First-principles data

Within DFT (PBEsol), Cu3Au-type Pt$_3$In is found to have an E$_f$ of -0.37 eV atom⁻¹.